Simulation summary

According to DFT-PBEsol, CdIn$_2$SnO$_6$ (#187) has a calculated electronic band gap of 0.00 eV.
At the DFT-PBEsol level, TiTaAl6 (Cmmm) (+3% biaxial strain in the (010) plane) shows a N(E) within ~0.2 eV of E$_F$ of 0.349 states/eV per atom, a strain energy per atom of 24.44 meV atom⁻¹ and an average in-plane stress (tensile positive) of 7.881 GPa.
At the DFT-PBEsol level, PdCoGaAl (#99) (at 2 GPa) shows a net magnetization of 0.12 Bohr magnetons per atom.
According to DFT-PBEsol, TiCoNiAl (#47) has an atomic volume of 12.2 Å^3/atom.
At the DFT-PBE level, MgBe$_3$O$_4$ (#156) shows a unit cell dimension a of 2.864 Å, a lattice parameter c of 9.314 Å, a mass per unit volume of 2.894 g/cc and an average nearest-neighbor distance of 1.665 Å.
According to DFT-PBE, Na2Li2OS (R-3m) has an atomic volume of 16.8 Å^3/atom.
According to DFT-PBE, Al4NP2As (R3m) has an E$_f$ of -0.52 eV/atom.
According to DFT (LDA), Cu$_3$PbO$_4$ (#8) (remark: doubtful: it includes the strain energy of another functional's geometry) has an E$_f$ of -0.77 eV/atom.
At the MACE-MPA-0+D3(BJ) (machine-learned potential) level, Lu$_2$GaBiO$_6$ (#187) shows a Voigt–Reuss–Hill shear modulus of 46.16 GPa, a Hill-averaged Young's modulus of 126.0 GPa, a C$_{11}$ of 234.9 GPa, a C$_{12}$ of 156.4 GPa, a C$_{13}$ of 114.4 GPa and a C$_{33}$ of 185.0 GPa.
At the DFT (LDA) level, Mg$_2$PbP$_2$ (#115) shows a N(E) within ~0.2 eV of E$_F$ of 0.450 states/eV per atom, a C$_{11}$ of 90.71 GPa, a C$_{12}$ of 50.21 GPa, a C$_{13}$ of 37.70 GPa, a C$_{33}$ of 130.0 GPa and a C$_{44}$ of -2.23 GPa.
According to DFT (LDA), CsPbClBr2 (P4/mmm) has a lowest zone-center optical phonon frequency (negative if imaginary) of -46.21 cm-1.
According to DFT-r2SCAN, Al$_4$Sb$_3$As (#215) has an E$_f$ of -0.32 eV/atom.
According to DFT-PBE, YPbPS (#123) (under biaxial strain of -4.5% in the (001) plane, other dimensions fixed) has an average nearest-neighbor distance of 2.774 Å, a shortest Y nearest-neighbour distance of 2.774 Å and a maximum distance from Y to its first-shell neighbors of 2.920 Å.
At the DFT-PBE level, a 2D sheet of nickel bromide (-1% in-plane uniaxial strain perpendicular to the shortest lattice vector) shows a net magnetization of 0.67 Bohr magnetons per atom.
According to MACE-MPA-0 (machine-learned potential), HfTiGe$_2$O$_8$ (#8) has an atomic volume of 11.9 Å^3/atom.
At the WC level, ZrSi$_3$C$_2$Ge$_2$ (#156) shows a N(E) within ~0.2 eV of E$_F$ of 0.311 states/eV per atom.